Simulation summary

* Cl6 Cs1 Na2 Pu1 (#146): r2SCAN+rVV10 heat of formation -2.31 eV atom⁻¹
* Pt3 Zn2 (#123): r2SCAN heat of formation -0.50 eV atom⁻¹
* Rb4NaTl3Br8 (R-3m): r2SCAN+rVV10 heat of formation -1.54 eV atom⁻¹
* Cs3Nb2I9 (P63/mmc): r2SCAN+rVV10 heat of formation -1.15 eV atom⁻¹
* Ca2AuP (P21/m): r2SCAN heat of formation -1.10 eV atom⁻¹
* Cl12 Mn1 Sn5 (#12): r2SCAN+U+rVV10 heat of formation -1.14 eV atom⁻¹
* Ag1 Cd1 Cl6 Sc1 (#163): r2SCAN+rVV10 heat of formation -1.73 eV atom⁻¹
* Ba1 Ni1 Np1 O6 (#5): r2SCAN+U heat of formation -2.26 eV atom⁻¹
* Br1 In1 O8 S2 (#12): r2SCAN heat of formation -1.27 eV atom⁻¹
* Er(ClO4)3 (P63/m): r2SCAN heat of formation -0.58 eV atom⁻¹
* Eu1 Mg3 N4 Si1 (#88): r2SCAN heat of formation -1.18 eV atom⁻¹
* Br2 Ge1 Se1 (#52): r2SCAN+rVV10 heat of formation -0.52 eV atom⁻¹
* Ca2 Co1 F8 Sr1 (#10): r2SCAN+U heat of formation -3.73 eV atom⁻¹
* Bi1 Pd3 Sr2 (#166): r2SCAN heat of formation -0.65 eV atom⁻¹
* ZrRu3Al2 (P4/mmm): r2SCAN heat of formation -0.69 eV atom⁻¹
* Al4 Fe1 Ni5 (#123): r2SCAN heat of formation -0.53 eV atom⁻¹
* Al1 Cu2 Ni5 (#139): r2SCAN heat of formation -0.18 eV atom⁻¹
* C1 Ge2 La4 (#64): r2SCAN heat of formation -0.66 eV atom⁻¹
* CsKEu2Bi2 (P4mm): r2SCAN+rVV10 heat of formation -0.82 eV atom⁻¹
* Cl8 Tl2 W1 (#12): r2SCAN+rVV10 heat of formation -1.06 eV atom⁻¹
* Mg1 Ni2 O6 W1 (#146): r2SCAN+U heat of formation -1.99 eV atom⁻¹
* Hf3 Sn1 V8 (#156): r2SCAN heat of formation -0.02 eV atom⁻¹
* Co2 Sc2 Zn1 (#71): r2SCAN heat of formation -0.26 eV atom⁻¹
* Pd2 Si3 (#194): r2SCAN heat of formation -0.27 eV atom⁻¹